| Compound | Case | Functional | Remark | Result |
|---|---|---|---|---|
| O vacancy with one H inside, in amorphous InWO (cation ratio In:W = 5:1) | charge state +1, H bonded to In (1.79 Å), closest O 2.49 Å away from H | r2SCAN | a learned potential made the glass; this method's wavenumbers just missed their lab check | highest harmonic wavenumber of H 1557 cm-1; Bader charge of H -0.43 e |
| amorphous In-Ga-Zn-O (In:Ga:Zn = 3:2:1) | O atom (bonded to 1 In, 1 Ga and 1 Zn; to 2 In, 1 Ga and 1 Zn without the defect; 2.47 Å from the defect) at interstitial H (charge -1; as a hydroxyl; nearest metals Ga at 2.5 Å, Ga at 2.6 Å, Ga at 2.6 Å, In at 2.8 Å and In at 2.8 Å) | LAK on r2SCAN geometries | such values missed their lab check; a learned potential made the glass; it may ionize in a larger cell; metals trap two of the electrons, and in HSE06 such forms are almost never as stable as charge +1; includes a lasting rearrangement of the glass | quadrupole coupling C_Q of ¹⁷O 3.48 MHz |
| single hydrogen atom on a pristine suspended single-layer 1H-MoS₂ membrane | - | transition-state theory on HSE06-D3(BJ) on r2SCAN+rVV10 geometries | not checked against measurements; the atom probably desorbs more easily than it passes; rough, by a factor of ten or more; no tunnelling | log10 of the rate of crossing the barrier through the sheet in s⁻¹ (from where it lands, 25 °C) -2.5; log10 of the rate of crossing the barrier through the sheet in s⁻¹ (from where it lands, 400 °C) 6.2 |
| the gas-phase dissociative ionization e⁻ + SeH(SMe) → SeH + SMe⁺ (rearranged) + 2 e⁻ | - | ωB97M-V//ωB97X-D3(BJ) | not checked against measurements | thermochemical threshold energy at 0 K 10.15 eV |
| InGaZnO₄ in the amorphous state | reaction Zn-O + H2 → Zn-H + H-O of one molecule with one Zn-O bond, one reaction site chosen for a low transition state: 1.97 Å bond, attacked Zn 4-fold coordinated by O, leaving O linked to 2 Zn and 2 In, making angles of 84°, 113° and 166° with the bond | transition-state theory on r2SCAN+rVV10 | not checked against measurements; a learned potential made the glass; reducing the cations instead may be far more favourable; no tunnelling or back reaction | log10 of the prefactor in s⁻¹ (including the zero-point term, 25 °C) 12.7; log10 of the prefactor in s⁻¹ (including the zero-point term, 400 °C) 12.4; log10 of the prefactor in s⁻¹ (including the zero-point term, 900 °C) 12.2 |
| α-cristobalite SiO2(101) with 4.9 single silanols per nm² | band of the O-H stretch of hydrogen-bonded OH bonded to Si (the higher in wavenumber of 2 such; one mode per cell) at the reacting site before the step In-O-H* + HfCl4 → In-O-HfCl3* + HCl (earlier: InMe3 binds at O-H and loses Me as CH4, then H2O replaces the grafted group's Me with OH, releasing CH4 (twice)), 1.6 nm² cell | rev-vdW-DF2 | - | mean length of the stretching bonds 0.993 Å |
| gaseous Se(NMe2)2 | name: bis(dimethylamido)selenium | G0W0@ωB97X-D3(BJ)//ωB97X-D3(BJ) | - | binding energy of occupied level 13 (counted from the highest, with levels of like energy grouped) 18.9 eV |
| zinc blende GaAs | B replacing Ga neighboring Mg replacing Ga (B_Ga–Mg_Ga), charge -1, Cs symmetry, local vibrational mode: the 2nd highest of 6 | r2SCAN | - | harmonic wavenumber 489 cm-1; harmonic wavenumber (64-site cell, one k-point) 496 cm-1; harmonic wavenumber (¹⁰B in place of ¹¹B at the defect's B) 511 cm-1 |
| adsorbate-free NiAl(110) | ordered monolayer of the alcohol C8H18O (R-OH → RO* + ½ H2, R = octyl), Γ = 3.46 molecules nm⁻², 2/cell | optB88-vdW on rev-vdW-DF2 geometries | not checked against measurements; noisy by about 0.05 eV | work function of the uncoated surface 4.88 eV |
| outward diffusion of P at the Mo/Si-terminated tetragonal MoSi2(110) surface | 1.9 P atoms/nm², from its most stable site 2.15 to 4.3 Å deep to that on the surface | BEEF-vdW on rescaled rev-vdW-DF2 geometries | not checked against measurements; metastable, as a structure with a displaced host atom lies over 1 eV lower; a lower route may have been missed; the saddle leads to a state with a displaced host atom; not the effective barrier, as the route passes a lower minimum that would trap the atom | energy of the saddle point relative to the starting site (without zero-point energy) 0.11 eV |
| amorphous In-Ga-Zn oxide (In:Ga:Zn = 1:3:6) | Ga atom (bonded to 4 O; 3.74 Å from the defect) at interstitial H (charge +1; as a hydroxyl; nearest metals Zn at 2.4 Å, Zn at 2.4 Å, Zn at 2.6 Å, Ga at 2.8 Å and Zn at 2.8 Å) | r2SCAN | such values missed their lab check; a learned potential made the glass; includes a lasting rearrangement of the glass | quadrupole coupling C_Q of ⁷¹Ga -11.8 MHz; field-gradient asymmetry η 0.51 |
| a shorted capacitor of polar (Pca21) HfO2 (111) between Ag(111) electrodes | 6 cation planes thick, fcc Ag strained to fit the film, abrupt single-domain model, polarization counted from cubic fluorite | TASK on r2SCAN+rVV10 geometries | the same calculation in r2SCAN+rVV10 missed its lab check; the electrode is strained by up to 7.0%; an electrode reconstructed; includes any change in the interface's bonding | change in the electron barrier on polarization switching (pointing away from the electrode minus toward it) 0.64 eV |
| rutile (TiO₂) | Pd replacing Ti (Pd_Ti), charge +2, spin 1, about Cs symmetry, nucleus: O with 1 Pd at 1.94 Å and 2 Ti at 2.14 to 2.18 Å, with the most spin, mean of 2 alike | HSE06 | a lower, rearranged state exists | net p spin on the atom (in its PAW sphere) 0.684 electrons |
| indium gallium oxide (amorphous, 3 In per 1 Ga) | O atom (neighbours In at 2.03 Å (which has 6 O), In at 2.09 Å (5 O), In at 2.16 Å (6 O)), undefected host, quenched structure no. 7, broadening width 1 eV, energies corrected to reproduce the experimental peak in ZnO | LAK with a full core hole on r2SCAN geometries | such values missed their lab check; a learned potential made the glass | onset of the O K-edge absorption (where the cross-section reaches 0.25 Mb) 531.18 eV; centroid of the O K-edge absorption (over 528 to 548 eV) 538.02 eV; peak energy of the O K-edge absorption (1st of 3 peaks) 533.1 eV; peak energy of the O K-edge absorption (2nd of 3 peaks) 537.9 eV; peak energy of the O K-edge absorption (3rd of 3 peaks) 542.6 eV |
| free-standing 6-cation-layer film of BCT-AlN (P42/mnm) with (100) faces | indices based on a 5.3 × 5.3 × 3.1 Å unit cell, 2×1 supercell, coverage of 2 H₂O per 33 Å² on each side | r2SCAN+rVV10 | not checked against measurements | spacing between cation layers 1 and 2 (counted from the surface, mean of both faces) 2.670 Å; spacing between cation layers 2 and 3 (counted from the surface, mean of both faces) 2.641 Å; spacing between cation layers 3 and 4 (counted from the surface, mean of both faces) 2.639 Å |
| aqueous oxidation of the Si-P bond of SiH2(OH)-PH2 (a cluster model of phosphorus-doped silicon) by H2O2 with NH3 | stepwise oxidation mechanism, with 3 additional explicit waters, etchant as a preformed complex at 1 M | ωB97M-V/SMD//B3LYP-D4 | this method missed its lab check | Gibbs energy barrier at 25 °C (largest rise from the reactants or any minimum reached first) 55.0 kJ/mol; log10 of the Eyring rate per bond in s⁻¹ (25 °C, 1 mol/L of preassociated etchant) 3.2 |